Calculated properties

According to r²SCAN, monoclinic OsRuSi2 (#4) has a B0 of 224 GPa.